formula	space group	method	result
TaBS	R-3m	rVV10	elastic stiffness coefficient c33 85.97 GPa; elastic stiffness coefficient c44 17.93 GPa; ν (Hill average) 0.251
potassium niobium oxide KNbO2	R3m	vdW-DF-cx	directional harmonic mean hole mass ⟨1/mh*⟩⁻¹ 0.553 m_e
intermetallic Hf2MoFe	Fm-3m	HSEsol	volume 16.3 Å³/atom
magnesium cadmium sulfide Mg4CdS5	I-4m2	PBEsol	Debye temperature from elastic constants 305.7 K